Relaxed structures from a DFT study of NiAl3 (Pnma); cementite-type structure, axes c < a < b, in shear on (110) along [001]

They can include metastable forms, forms that only their symmetry keeps from distorting, and reference structures, such as a clean host or a free molecule. Many lattices were held, and may come from another functional.

The crystal (NiAl3), relaxed in r2SCAN with its shear strain held at 1.4% and its other strains free:
{"group": "P-1", "cell": {"a": 4.757, "b": 6.577, "c": 7.304, "alpha": 89.99, "beta": 89.51, "gamma": 89.36}, "sites": [["Al", "2i", 0.0834, 0.5089, 0.2493], ["Al", "2i", 0.1332, 0.8285, 0.5565], ["Al", "2i", 0.1342, 0.8289, 0.9439], ["Al", "2i", 0.3646, 0.3301, 0.5566], ["Al", "2i", 0.3657, 0.3296, 0.9429], ["Al", "2i", 0.4157, 0.0099, 0.2506], ["Ni", "2i", 0.0565, 0.1296, 0.7499], ["Ni", "2i", 0.4444, 0.6298, 0.75]]}

The crystal (NiAl3), relaxed in r2SCAN with its shear strain held at 3.5% and its other strains free:
{"group": "P-1", "cell": {"a": 4.753, "b": 6.579, "c": 7.315, "alpha": 89.93, "beta": 88.76, "gamma": 88.42}, "sites": [["Al", "2i", 0.0829, 0.5082, 0.2475], ["Al", "2i", 0.1311, 0.8271, 0.5564], ["Al", "2i", 0.1333, 0.8284, 0.9446], ["Al", "2i", 0.3631, 0.3314, 0.5565], ["Al", "2i", 0.3669, 0.3298, 0.942], ["Al", "2i", 0.4149, 0.0105, 0.2519], ["Ni", "2i", 0.0579, 0.1293, 0.7498], ["Ni", "2i", 0.4444, 0.63, 0.7499]]}

The crystal (NiAl3), relaxed in r2SCAN with its shear strain held at 7% and its other strains free:
{"group": "P-1", "cell": {"a": 4.742, "b": 6.581, "c": 7.353, "alpha": 89.7, "beta": 87.57, "gamma": 86.8}, "sites": [["Al", "2i", 0.0822, 0.5065, 0.2441], ["Al", "2i", 0.1272, 0.8248, 0.5556], ["Al", "2i", 0.1296, 0.8268, 0.9457], ["Al", "2i", 0.3602, 0.3337, 0.5559], ["Al", "2i", 0.3704, 0.3301, 0.9404], ["Al", "2i", 0.4129, 0.0116, 0.2529], ["Ni", "2i", 0.0614, 0.1287, 0.7493], ["Ni", "2i", 0.443, 0.6306, 0.7494]]}

The crystal (NiAl3), relaxed in r2SCAN with its shear strain held at 10.5% and its other strains free:
{"group": "P-1", "cell": {"a": 4.731, "b": 6.58, "c": 7.416, "alpha": 89.31, "beta": 86.46, "gamma": 85.13}, "sites": [["Al", "2i", 0.0815, 0.5042, 0.2405], ["Al", "2i", 0.1232, 0.8224, 0.5537], ["Al", "2i", 0.1238, 0.8241, 0.9471], ["Al", "2i", 0.3567, 0.3364, 0.5551], ["Al", "2i", 0.375, 0.331, 0.9385], ["Al", "2i", 0.409, 0.0128, 0.2524], ["Ni", "2i", 0.0674, 0.1275, 0.7487], ["Ni", "2i", 0.4409, 0.6319, 0.7482]]}

The crystal (NiAl3), relaxed in r2SCAN with its shear strain held at 14% and its other strains free:
{"group": "P-1", "cell": {"a": 4.864, "b": 6.188, "c": 7.682, "alpha": 89.41, "beta": 87.55, "gamma": 80.95}, "sites": [["Al", "2i", 0.0963, 0.5016, 0.2483], ["Al", "2i", 0.1152, 0.8029, 0.53], ["Al", "2i", 0.1205, 0.8033, 0.9708], ["Al", "2i", 0.3576, 0.0088, 0.2473], ["Al", "2i", 0.3597, 0.3398, 0.5576], ["Al", "2i", 0.3612, 0.3423, 0.9388], ["Ni", "2i", 0.1223, 0.1006, 0.7484], ["Ni", "2i", 0.4265, 0.6577, 0.7459]]}

The crystal (NiAl3), relaxed in r2SCAN with its shear strain held at 8.75% and its other strains free:
{"group": "P-1", "cell": {"a": 4.736, "b": 6.579, "c": 7.382, "alpha": 89.53, "beta": 87.02, "gamma": 85.97}, "sites": [["Al", "2i", 0.082, 0.5054, 0.2423], ["Al", "2i", 0.1253, 0.8236, 0.5546], ["Al", "2i", 0.1269, 0.8255, 0.9465], ["Al", "2i", 0.3585, 0.335, 0.5555], ["Al", "2i", 0.3725, 0.3305, 0.9395], ["Al", "2i", 0.411, 0.0122, 0.2527], ["Ni", "2i", 0.0643, 0.1281, 0.749], ["Ni", "2i", 0.442, 0.6312, 0.7489]]}

The crystal (NiAl3), relaxed in r2SCAN with its shear strain held at 12.25% and its other strains free:
{"group": "P-1", "cell": {"a": 4.73, "b": 6.572, "c": 7.453, "alpha": 89.1, "beta": 85.89, "gamma": 84.31}, "sites": [["Al", "2i", 0.0821, 0.5033, 0.2386], ["Al", "2i", 0.1203, 0.8224, 0.948], ["Al", "2i", 0.1208, 0.8209, 0.5524], ["Al", "2i", 0.3552, 0.3376, 0.5546], ["Al", "2i", 0.3775, 0.3314, 0.9373], ["Al", "2i", 0.4065, 0.0135, 0.2519], ["Ni", "2i", 0.0705, 0.1265, 0.7484], ["Ni", "2i", 0.439, 0.6327, 0.7474]]}

The crystal (NiAl3), relaxed in r2SCAN with its shear strain held at 13.56% and its other strains free:
{"group": "P-1", "cell": {"a": 4.862, "b": 6.189, "c": 7.678, "alpha": 89.47, "beta": 87.73, "gamma": 81.14}, "sites": [["Al", "2i", 0.096, 0.5015, 0.2484], ["Al", "2i", 0.1157, 0.8033, 0.5302], ["Al", "2i", 0.1206, 0.8036, 0.9706], ["Al", "2i", 0.358, 0.0086, 0.2477], ["Al", "2i", 0.3599, 0.3397, 0.5576], ["Al", "2i", 0.3614, 0.342, 0.9391], ["Ni", "2i", 0.1218, 0.1011, 0.7486], ["Ni", "2i", 0.4263, 0.6575, 0.7463]]}

The crystal (NiAl3), relaxed in r2SCAN with its shear strain held at 13.13% and its other strains free:
{"group": "P-1", "cell": {"a": 4.746, "b": 6.528, "c": 7.492, "alpha": 89.02, "beta": 85.82, "gamma": 83.68}, "sites": [["Al", "2i", 0.0843, 0.5033, 0.2401], ["Al", "2i", 0.1189, 0.8183, 0.5492], ["Al", "2i", 0.1203, 0.8195, 0.9512], ["Al", "2i", 0.356, 0.338, 0.5551], ["Al", "2i", 0.3746, 0.3337, 0.9378], ["Al", "2i", 0.4002, 0.0129, 0.2494], ["Ni", "2i", 0.0779, 0.1237, 0.7482], ["Ni", "2i", 0.4374, 0.6351, 0.7465]]}

The crystal (NiAl3), relaxed in PBEsol with its shear strain held at 1.4% and its other strains free:
{"group": "P-1", "cell": {"a": 4.776, "b": 6.574, "c": 7.328, "alpha": 89.99, "beta": 89.51, "gamma": 89.36}, "sites": [["Al", "2i", 0.0848, 0.5088, 0.2494], ["Al", "2i", 0.134, 0.8281, 0.5557], ["Al", "2i", 0.1348, 0.8284, 0.9446], ["Al", "2i", 0.3641, 0.3295, 0.5559], ["Al", "2i", 0.365, 0.3291, 0.9437], ["Al", "2i", 0.4145, 0.0096, 0.2505], ["Ni", "2i", 0.0577, 0.1292, 0.75], ["Ni", "2i", 0.443, 0.6296, 0.75]]}

The crystal (NiAl3), relaxed in PBEsol with its shear strain held at 3.5% and its other strains free:
{"group": "P-1", "cell": {"a": 4.773, "b": 6.574, "c": 7.339, "alpha": 89.94, "beta": 88.79, "gamma": 88.4}, "sites": [["Al", "2i", 0.0845, 0.5081, 0.2483], ["Al", "2i", 0.1321, 0.8269, 0.5553], ["Al", "2i", 0.134, 0.8278, 0.9454], ["Al", "2i", 0.3628, 0.3306, 0.556], ["Al", "2i", 0.3657, 0.3295, 0.943], ["Al", "2i", 0.4137, 0.0102, 0.2513], ["Ni", "2i", 0.059, 0.1289, 0.7498], ["Ni", "2i", 0.4429, 0.6298, 0.7498]]}

The crystal (NiAl3), relaxed in PBEsol with its shear strain held at 7% and its other strains free:
{"group": "P-1", "cell": {"a": 4.764, "b": 6.575, "c": 7.376, "alpha": 89.75, "beta": 87.61, "gamma": 86.77}, "sites": [["Al", "2i", 0.084, 0.5068, 0.2459], ["Al", "2i", 0.1284, 0.8246, 0.5543], ["Al", "2i", 0.1309, 0.8262, 0.9466], ["Al", "2i", 0.3607, 0.3325, 0.5557], ["Al", "2i", 0.3683, 0.33, 0.9416], ["Al", "2i", 0.4119, 0.0111, 0.2522], ["Ni", "2i", 0.0626, 0.128, 0.7495], ["Ni", "2i", 0.4418, 0.6304, 0.7492]]}

The crystal (NiAl3), relaxed in PBEsol with its shear strain held at 10.5% and its other strains free:
{"group": "P-1", "cell": {"a": 4.753, "b": 6.57, "c": 7.438, "alpha": 89.41, "beta": 86.48, "gamma": 85.11}, "sites": [["Al", "2i", 0.0838, 0.5051, 0.2428], ["Al", "2i", 0.1241, 0.822, 0.5523], ["Al", "2i", 0.1253, 0.8235, 0.9482], ["Al", "2i", 0.3579, 0.3347, 0.555], ["Al", "2i", 0.3722, 0.3308, 0.9399], ["Al", "2i", 0.4083, 0.0125, 0.2519], ["Ni", "2i", 0.0682, 0.1264, 0.7489], ["Ni", "2i", 0.4394, 0.6314, 0.7481]]}

The crystal (NiAl3), relaxed in PBEsol with its shear strain held at 17.5% and its other strains free:
{"group": "P-1", "cell": {"a": 4.907, "b": 6.186, "c": 7.739, "alpha": 88.76, "beta": 85.64, "gamma": 80.02}, "sites": [["Al", "2i", 0.1026, 0.5024, 0.2476], ["Al", "2i", 0.1135, 0.8017, 0.5294], ["Al", "2i", 0.1251, 0.8027, 0.972], ["Al", "2i", 0.3574, 0.3372, 0.5575], ["Al", "2i", 0.3584, 0.3429, 0.9359], ["Al", "2i", 0.3633, 0.0124, 0.244], ["Ni", "2i", 0.1157, 0.0976, 0.7462], ["Ni", "2i", 0.4224, 0.6569, 0.7405]]}

The crystal (NiAl3), relaxed in PBEsol with its shear strain held at 12.25% and its other strains free:
{"group": "P-1", "cell": {"a": 4.755, "b": 6.557, "c": 7.479, "alpha": 89.21, "beta": 85.93, "gamma": 84.27}, "sites": [["Al", "2i", 0.0848, 0.5044, 0.2415], ["Al", "2i", 0.122, 0.8203, 0.5506], ["Al", "2i", 0.1223, 0.8214, 0.9494], ["Al", "2i", 0.3566, 0.3357, 0.5549], ["Al", "2i", 0.374, 0.3314, 0.9388], ["Al", "2i", 0.4056, 0.0135, 0.2515], ["Ni", "2i", 0.0715, 0.1249, 0.7485], ["Ni", "2i", 0.4375, 0.6323, 0.7471]]}

The crystal (NiAl3), relaxed in PBEsol with its shear strain held at 15.75% and its other strains free:
{"group": "P-1", "cell": {"a": 4.892, "b": 6.2, "c": 7.708, "alpha": 89.09, "beta": 86.41, "gamma": 80.69}, "sites": [["Al", "2i", 0.0994, 0.5019, 0.248], ["Al", "2i", 0.1156, 0.8034, 0.5306], ["Al", "2i", 0.1248, 0.804, 0.971], ["Al", "2i", 0.3582, 0.3373, 0.5572], ["Al", "2i", 0.3591, 0.3416, 0.9378], ["Al", "2i", 0.3645, 0.0104, 0.2457], ["Ni", "2i", 0.1152, 0.1001, 0.7472], ["Ni", "2i", 0.4247, 0.6554, 0.743]]}

The crystal (NiAl3), relaxed in PBEsol with its shear strain held at 14.87% and its other strains free:
{"group": "P-1", "cell": {"a": 4.885, "b": 6.21, "c": 7.691, "alpha": 89.23, "beta": 86.76, "gamma": 81.07}, "sites": [["Al", "2i", 0.098, 0.502, 0.248], ["Al", "2i", 0.1168, 0.8043, 0.5313], ["Al", "2i", 0.1245, 0.8048, 0.9701], ["Al", "2i", 0.3584, 0.3374, 0.557], ["Al", "2i", 0.3596, 0.3409, 0.9388], ["Al", "2i", 0.3656, 0.0095, 0.2465], ["Ni", "2i", 0.1143, 0.1017, 0.7477], ["Ni", "2i", 0.4259, 0.6544, 0.7441]]}

The crystal (NiAl3), relaxed in PBEsol with its shear strain held at 14.44% and its other strains free:
{"group": "P-1", "cell": {"a": 4.774, "b": 6.507, "c": 7.542, "alpha": 88.97, "beta": 85.37, "gamma": 83.07}, "sites": [["Al", "2i", 0.0876, 0.504, 0.2417], ["Al", "2i", 0.1184, 0.8165, 0.5468], ["Al", "2i", 0.12, 0.8173, 0.9533], ["Al", "2i", 0.3564, 0.3366, 0.5552], ["Al", "2i", 0.3729, 0.3339, 0.9382], ["Al", "2i", 0.3983, 0.0138, 0.2493], ["Ni", "2i", 0.0803, 0.1206, 0.7478], ["Ni", "2i", 0.4345, 0.635, 0.7455]]}

The crystal (NiAl3), relaxed in PBEsol with its shear strain held at 14% and its other strains free:
{"group": "P-1", "cell": {"a": 4.765, "b": 6.526, "c": 7.527, "alpha": 89.02, "beta": 85.44, "gamma": 83.36}, "sites": [["Al", "2i", 0.0866, 0.5038, 0.2411], ["Al", "2i", 0.1195, 0.8178, 0.548], ["Al", "2i", 0.1202, 0.8186, 0.9519], ["Al", "2i", 0.356, 0.3364, 0.555], ["Al", "2i", 0.3739, 0.3329, 0.9381], ["Al", "2i", 0.401, 0.0139, 0.2502], ["Ni", "2i", 0.0772, 0.1222, 0.7481], ["Ni", "2i", 0.4353, 0.634, 0.7459]]}

The crystal (NiAl3), relaxed in RPBE with its shear strain held at 1.4% and its other strains free:
{"group": "P-1", "cell": {"a": 4.845, "b": 6.663, "c": 7.448, "alpha": 89.99, "beta": 89.53, "gamma": 89.35}, "sites": [["Al", "2i", 0.0834, 0.5064, 0.2495], ["Al", "2i", 0.1346, 0.828, 0.5548], ["Al", "2i", 0.1354, 0.8283, 0.9455], ["Al", "2i", 0.3634, 0.3294, 0.5552], ["Al", "2i", 0.3643, 0.3291, 0.9445], ["Al", "2i", 0.4157, 0.0074, 0.2505], ["Ni", "2i", 0.058, 0.1297, 0.75], ["Ni", "2i", 0.4426, 0.63, 0.7499]]}

The crystal (NiAl3), relaxed in RPBE with its shear strain held at 3.5% and its other strains free:
{"group": "P-1", "cell": {"a": 4.842, "b": 6.663, "c": 7.461, "alpha": 89.94, "beta": 88.82, "gamma": 88.36}, "sites": [["Al", "2i", 0.0829, 0.5056, 0.2482], ["Al", "2i", 0.1329, 0.8268, 0.5544], ["Al", "2i", 0.1346, 0.8277, 0.9463], ["Al", "2i", 0.362, 0.3306, 0.5552], ["Al", "2i", 0.365, 0.3294, 0.9437], ["Al", "2i", 0.4147, 0.0079, 0.2513], ["Ni", "2i", 0.0594, 0.1293, 0.7499], ["Ni", "2i", 0.4426, 0.6303, 0.7498]]}

The crystal (NiAl3), relaxed in RPBE with its shear strain held at 7% and its other strains free:
{"group": "P-1", "cell": {"a": 4.834, "b": 6.662, "c": 7.502, "alpha": 89.74, "beta": 87.7, "gamma": 86.69}, "sites": [["Al", "2i", 0.0822, 0.504, 0.2457], ["Al", "2i", 0.1291, 0.8244, 0.5531], ["Al", "2i", 0.1313, 0.8259, 0.9478], ["Al", "2i", 0.3597, 0.3325, 0.5549], ["Al", "2i", 0.3674, 0.3301, 0.9423], ["Al", "2i", 0.412, 0.009, 0.2519], ["Ni", "2i", 0.0634, 0.1283, 0.7494], ["Ni", "2i", 0.4412, 0.6311, 0.7492]]}

The crystal (NiAl3), relaxed in RPBE with its shear strain held at 10.5% and its other strains free:
{"group": "P-1", "cell": {"a": 4.825, "b": 6.652, "c": 7.567, "alpha": 89.41, "beta": 86.58, "gamma": 85.02}, "sites": [["Al", "2i", 0.0821, 0.5023, 0.2427], ["Al", "2i", 0.1244, 0.8215, 0.5509], ["Al", "2i", 0.126, 0.823, 0.9496], ["Al", "2i", 0.3572, 0.3346, 0.5544], ["Al", "2i", 0.3711, 0.3308, 0.9407], ["Al", "2i", 0.4075, 0.0103, 0.2518], ["Ni", "2i", 0.0694, 0.1265, 0.7489], ["Ni", "2i", 0.4386, 0.6322, 0.748]]}

The crystal (NiAl3), relaxed in RPBE with its shear strain held at 14% and its other strains free:
{"group": "P-1", "cell": {"a": 4.949, "b": 6.306, "c": 7.803, "alpha": 89.36, "beta": 87.13, "gamma": 81.44}, "sites": [["Al", "2i", 0.094, 0.4982, 0.248], ["Al", "2i", 0.1184, 0.8048, 0.5304], ["Al", "2i", 0.1255, 0.8051, 0.9709], ["Al", "2i", 0.3583, 0.3372, 0.5562], ["Al", "2i", 0.3592, 0.3402, 0.9404], ["Al", "2i", 0.3665, 0.006, 0.2473], ["Ni", "2i", 0.1131, 0.1032, 0.7482], ["Ni", "2i", 0.4264, 0.6543, 0.7451]]}

The crystal (NiAl3), relaxed in RPBE with its shear strain held at 8.75% and its other strains free:
{"group": "P-1", "cell": {"a": 4.827, "b": 6.657, "c": 7.531, "alpha": 89.59, "beta": 87.15, "gamma": 85.84}, "sites": [["Al", "2i", 0.082, 0.5032, 0.2443], ["Al", "2i", 0.1268, 0.823, 0.5521], ["Al", "2i", 0.1289, 0.8245, 0.9487], ["Al", "2i", 0.3585, 0.3336, 0.5547], ["Al", "2i", 0.369, 0.3305, 0.9416], ["Al", "2i", 0.4098, 0.0097, 0.2519], ["Ni", "2i", 0.0664, 0.1274, 0.7492], ["Ni", "2i", 0.4402, 0.6316, 0.7487]]}

The crystal (NiAl3), relaxed in RPBE with its shear strain held at 12.25% and its other strains free:
{"group": "P-1", "cell": {"a": 4.831, "b": 6.626, "c": 7.612, "alpha": 89.24, "beta": 86.09, "gamma": 84.11}, "sites": [["Al", "2i", 0.0836, 0.502, 0.242], ["Al", "2i", 0.1219, 0.8191, 0.5484], ["Al", "2i", 0.1234, 0.8203, 0.9518], ["Al", "2i", 0.3566, 0.3355, 0.5545], ["Al", "2i", 0.3719, 0.3319, 0.9399], ["Al", "2i", 0.4027, 0.011, 0.2509], ["Ni", "2i", 0.0752, 0.1241, 0.7486], ["Ni", "2i", 0.4369, 0.6338, 0.747]]}

The crystal (NiAl3), relaxed in RPBE with its shear strain held at 13.13% and its other strains free:
{"group": "P-1", "cell": {"a": 4.838, "b": 6.608, "c": 7.637, "alpha": 89.15, "beta": 85.85, "gamma": 83.64}, "sites": [["Al", "2i", 0.0844, 0.5018, 0.2419], ["Al", "2i", 0.1205, 0.8177, 0.547], ["Al", "2i", 0.1225, 0.8187, 0.9532], ["Al", "2i", 0.3566, 0.3359, 0.5546], ["Al", "2i", 0.3718, 0.3328, 0.9397], ["Al", "2i", 0.3996, 0.0111, 0.2502], ["Ni", "2i", 0.0787, 0.1225, 0.7484], ["Ni", "2i", 0.436, 0.6349, 0.7464]]}

The crystal (NiAl3), relaxed in RPBE with its shear strain held at 13.56% and its other strains free:
{"group": "P-1", "cell": {"a": 4.846, "b": 6.588, "c": 7.653, "alpha": 89.12, "beta": 85.79, "gamma": 83.35}, "sites": [["Al", "2i", 0.0851, 0.5016, 0.2422], ["Al", "2i", 0.1196, 0.8165, 0.5456], ["Al", "2i", 0.1226, 0.8175, 0.9548], ["Al", "2i", 0.3567, 0.3361, 0.5548], ["Al", "2i", 0.3707, 0.3337, 0.9398], ["Al", "2i", 0.3968, 0.0106, 0.2496], ["Ni", "2i", 0.0818, 0.1212, 0.7482], ["Ni", "2i", 0.4353, 0.6361, 0.7461]]}
